When monoclinic Zr2P2O (space group C2/m, no. 12) (biaxial ε_∥ = -2%, (100) plane) is calculated with SG4, the cell volume per atom is 17.4 Å³ per atom.

We ran optB86b-vdW on SbPO4 (space group Cmcm) and found that its E_form is -2.01 eV per atom.

We ran r²SCAN+D3(BJ) on monoclinic In2Sb2SeSTe4 (space group P2/m, no. 10) (at the lattice parameters of Bi2Sb2SeSTe4) and found that its calculated energy gap is 0.00 eV.

We ran DFT (r2SCAN) on rhombohedral SrLaPSe (space group R3m, no. 160) (biaxial ε_∥ = +0.8%, (0001) plane) and found that its unit-cell parameter a is 4.398 Å, its cell length c is 21.40 Å, its theoretical density is 4.676 g cm⁻³, its average nearest-neighbor distance is 3.050 Å, its minimum distance from Se to its nearest neighbors is 3.156 Å and its longest Se–neighbour distance in the first coordination sphere is 3.178 Å.

When trigonal TiPt2Se4Te2 (space group P-3m1, no. 164) is calculated with v2-sregTM, the calculated energy gap is 0.00 eV.

We ran DFT-PBEsol on NaLiBe2Bi2 (space group P-3m1) and found that its calculated min. direct gap is 0.586 eV.

We ran DFT (r2SCAN) on tetragonal NaSr2Nb3O10 (space group P4/mmm, no. 123) and found that its cell volume per atom is 14.5 Å³ per atom.

When triclinic NaGaGeBrCl5 (space group P1, no. 1) is calculated with DFT-PBEsol, the Voigt–Reuss–Hill shear modulus is 7.51 GPa, the Hill-averaged Young's modulus is 19.91 GPa, the isotropic Poisson ratio (VRH) is 0.326, the polycrystalline longitudinal elastic wave velocity v_l is 3.075 km/s and the transverse sound velocity v_t of the polycrystalline aggregate is 1.563 km/s.

When orthorhombic ScSeO (space group Cmce, no. 64) is calculated with DFT (r2SCAN), the unit-cell parameter a is 12.04 Å, the lattice constant b is 5.581 Å, the cell length c is 5.534 Å, the theoretical density is 4.999 g cm⁻³, the average nearest-neighbor distance is 2.189 Å and the mean nearest-neighbour (NN) distance of scandium for a coordination number of 4 is 2.162 Å.

We ran EAM (force field) on orthorhombic MoTaW4 (space group Cmmm, no. 65) and found that its cell volume per atom is 16.1 Å³ per atom.

We ran DFT (r2SCAN) on VZnGa2 (space group P4/mmm) and found that its unscreened plasma frequency along c is 5.498 eV, its orientation-averaged ρλ product is 11.69 10⁻¹⁶ Ω m², its ρλ perpendicular to the c-axis is 11.94 10⁻¹⁶ Ω m² and its ρ_0λ along c is 11.21 10⁻¹⁶ Ω m².

We ran hybrid DFT (HSE06) on CsAlSe2 (space group Ama2) (on the lattice of CsAlTe2) and found that its calculated energy gap is 3.10 eV.